Calculated properties

| crystal | space group | method | DOS within ~0.4 eV of EF [states/eV per atom] |
|---|---|---|---|
| HgPd₅As | P4/mmm, No. 123 | optB88-vdW | 0.435 |